Simulation summary

Be2TeS (I-42d) by DFT (r2SCAN) → shortest Be–S bond length 2.15 angstrom, shortest Be–Te bond length 2.43 angstrom
SmCoC2 (Cc) by DFT (r2SCAN) → smallest carbon–carbon separation d_min 1.38 angstrom, shortest Co–C bond length 1.92 angstrom, shortest Sm–C bond length 2.67 angstrom
AgGaTe₄Zn₂ (I4̄2m, No. 121) by r2SCAN+rVV10 → shortest Ga–Te bond length 2.62 angstrom, shortest Zn–Te bond length 2.64 angstrom, shortest Ag–Te bond length 2.75 angstrom
CdEr₂S₄ (Fd3̄m, No. 227) by DFT (r2SCAN) → shortest Cd–S bond length 2.56 angstrom, shortest Er–S bond length 2.71 angstrom
AlSeSi (R3̄m, No. 166) by r2SCAN+rVV10 → smallest silicon–silicon separation d_min 2.34 angstrom, shortest Al–Si bond length 2.43 angstrom, shortest Al–Se bond length 2.46 angstrom
CuPdF4 (P21/c) by DFT (r2SCAN) → shortest Cu–F bond length 1.88 angstrom, shortest Pd–F bond length 1.97 angstrom
Cs2AgBiCl6 double perovskite (Fm-3m) by r2SCAN+rVV10 → shortest Ag–Cl bond length 2.66 angstrom, shortest Bi–Cl bond length 2.70 angstrom, shortest Cs–Cl bond length 3.79 angstrom
Ba2IrNbO6 (Fm-3m) by DFT (r2SCAN) → shortest Nb–O bond length 1.99 angstrom, shortest Ir–O bond length 2.06 angstrom, shortest Ba–O bond length 2.87 angstrom
barium tetrafluoridobromate(III) (I4̄, No. 82) by DFT (r2SCAN) → shortest Br–F bond length 1.88 angstrom, shortest Ba–F bond length 2.66 angstrom
Cd3BeTe4 (P-43m) by r2SCAN+rVV10 → shortest Be–Te bond length 2.48 angstrom, shortest Cd–Te bond length 2.82 angstrom
gamma′-GaSe (R-3m) by r2SCAN+rVV10 → smallest gallium–gallium separation d_min 2.42 angstrom, shortest Ga–Se bond length 2.46 angstrom
AsCuGa₂S₂ (I4̄m2, No. 119) by DFT (r2SCAN) → shortest Cu–S bond length 2.30 angstrom, shortest Ga–S bond length 2.34 angstrom, shortest Ga–As bond length 2.41 angstrom
La₂O₉Ti₃ (C2/m, No. 12) by DFT (r2SCAN) → shortest Ti–O bond length 1.85 angstrom, shortest La–O bond length 2.55 angstrom
Co₄Cu₃LaO₁₂ (Im3̄, No. 204) by r2SCAN+U → shortest Cu–O bond length 1.85 angstrom, shortest Co–O bond length 1.91 angstrom, shortest La–O bond length 2.56 angstrom
orthorhombic perovskite sodium magnesium hydride by DFT (r2SCAN) → shortest Mg–H bond length 1.95 angstrom, shortest Na–H bond length 2.29 angstrom
GdNi2P2 (I4/mmm) by DFT (r2SCAN) → shortest Ni–P bond length 2.27 angstrom, shortest Gd–P bond length 2.99 angstrom
CsMnSe₃Sm (Cmcm, No. 63) by r2SCAN+rVV10 → shortest Mn–Se bond length 2.49 angstrom, shortest Sm–Se bond length 2.92 angstrom, shortest Cs–Se bond length 3.62 angstrom
Cr₂CuNiO₈ (C2/m, No. 12) by r2SCAN+U → shortest Cr–O bond length 1.61 angstrom, shortest Cu–O bond length 1.89 angstrom, shortest Ni–O bond length 2.00 angstrom
Al₂CaSe₄ (Cccm, No. 66) by r2SCAN+rVV10 → shortest Al–Se bond length 2.38 angstrom, shortest Ca–Se bond length 3.13 angstrom
Cu(C₄H₄N₂)(SCN) (P2₁, No. 4) by r2SCAN+rVV10 → shortest C–H bond length 1.08 angstrom, shortest C–N bond length 1.17 angstrom, smallest nitrogen–nitrogen separation d_min 1.34 angstrom, shortest C–S bond length 1.64 angstrom, shortest Cu–N bond length 1.88 angstrom
Mo₂Te₆W (P6̄m2, No. 187) by r2SCAN+rVV10 → shortest Mo–Te bond length 2.72 angstrom, shortest W–Te bond length 2.72 angstrom
thallous chloroplatinate (Fm3̄m, No. 225) by r2SCAN+rVV10 → shortest Pt–Cl bond length 2.33 angstrom, shortest Tl–Cl bond length 3.43 angstrom
Bi₂BrErO₄ (P4/mmm, No. 123) by DFT (r2SCAN) → shortest Bi–O bond length 2.23 angstrom, shortest Er–O bond length 2.36 angstrom, shortest Bi–Br bond length 3.48 angstrom
Sr2MnGe2O7 (P-421m) by r2SCAN+U → shortest Ge–O bond length 1.72 angstrom, shortest Mn–O bond length 2.03 angstrom, shortest Sr–O bond length 2.57 angstrom